DFT results

Al5Fe (I4/mcm, No. 140) by r2SCAN (remark: With all its spins parallel, the crystal lies 8.3 meV per spin above this order in r2SCAN, which is far less than in the model. So its spins don't follow the model, and none of these values can be relied on) => Néel transition temperature 363 K, T_ord (mean field) 435 K, Weiss constant θ 40 K, width of the magnon spectrum 333 meV, maximum magnon velocity 110 km s⁻¹, smallest spin wave velocity 77 km s⁻¹
TiGa2O5 (P2_1, No. 4) by r2SCAN => polaron-renormalized electron effective mass 7.6 mₑ
MnNi3S4 (P-43m, No. 215) by r2SCAN => bulk elastic modulus 48 GPa
tetragonal Bi2O2Te(103)/tetragonal CdZnTe2(112) [zincblende (110)] interface by r2SCAN+rVV10 => interfacial dipole energy -0.65 eV
CaSc2Co9 (R-3m) by r2SCAN + SOC => orbital contribution to the Ca magnetic moment with spins oriented along the c axis -0.007 μB, orbital contribution to the Sc magnetic moment with spins oriented along the c axis -0.021 μB, orbital contribution to the Sc magnetic moment with spins oriented along the a axis -0.013 μB
GaOsSc2 (P4/mmm, No. 123), 189Os Mössbauer effect by r2SCAN => eQV_zz(Os) 13.01 mm/s, Os-site Vzz 18.3 ×10²¹ V/m², quadrupole asymmetry parameter for osmium 0.00
IrLaCa2O6 (P2_1/c, No. 14) by r2SCAN => Ir-site Vzz 25.8 ×10²¹ V/m², quadrupole asymmetry parameter for iridium 0.16, modulus of the iridium nuclear quadrupole coupling e²Qq/h 509 MHz, frequency of the uppermost Ir NQR line 255 MHz
Bi2IrSr6 (P-62m, No. 189) by r2SCAN+rVV10 => Ir-site Vzz -1.83 ×10²¹ V/m², quadrupole asymmetry parameter for iridium 0.00, modulus of the iridium nuclear quadrupole coupling e²Qq/h 36.1 MHz, frequency of the uppermost Ir NQR line 18.0 MHz, Bi-site Vzz 0.16 ×10²¹ V/m²
Ga2AuTi2 (P4/mbm, No. 127), 197Au Mössbauer effect by r2SCAN => QS(Au) -0.18 mm/s, Au-site Vzz -1.67 ×10²¹ V/m², quadrupole asymmetry parameter for gold 0.00
C6H4N4O3Zn (P21/c), Cl on O's site, site 4e at 0.29 0.55 0.7, in equilibrium with the phases into which the crystal would decompose by r2SCAN+rVV10 with HSE06 band edges => energy of formation for net charge +1 with the electron chemical potential at the VBM -0.31 eV, energy of formation for net charge 0 with the electron chemical potential at the VBM 0.95 eV
C22H26CdCl2N6O12 (P-1, No. 2) by r2SCAN+rVV10 shifted to the HSE06 gap => Abbe number 9.9
CrFeCs2S4 (Fddd, No. 70) by r2SCAN => T_ord (mean field) 840 K, Weiss constant θ -803 K, width of the magnon spectrum 204 meV
rhombohedral antimony telluride (R-3m, No. 166) by r2SCAN + SOC (remark: The undoped crystal's own electrons and holes change the coefficient by 10 μV/K or more up to 10¹⁸ per cm³ at 300 K, up to 10¹⁹ at 600 K and up to 10²⁰ at 900 K, and the second set's often at heavier doping and lower temperature too. Those values hang on the gap, and on giving electrons and holes the same relaxation time. r2SCAN usually makes a gap too narrow. HSE06 gives these bands a gap of 0.04 eV) => intrinsic Saa(300 K) 3 μV K⁻¹
Cr2ScBiO6 (R3, No. 146) by r2SCAN + SOC => magnetocrystalline anisotropy constant -0.10 MJ/m³, magneto-crystalline anisotropy energy E_MCA -0.035 meV per magnetic atom
GaSb0.125As0.875/AlSb0.375As0.625 heterojunction on a (001) GaAs substrate by HSE06 + SOC => conduction-band edge of AlSb0.375As0.625 above that of GaSb0.125As0.875 0.055 eV, valence-band edge of GaSb0.125As0.875 above that of AlSb0.375As0.625 0.112 eV
Ti3WP6O24 (R3, No. 146), at 300 kelvin by r2SCAN => lattice thermal conductivity κL 1.6 W/m·K, isotopically pure κph 1.6 W/m·K, lattice thermal conductivity of a polycrystal with 100 nm grains 1.5 W/m·K, phonon thermal diffusivity Dph 0.80 mm²/s, heat-capacity-weighted anharmonic linewidth (% of frequency) 3.0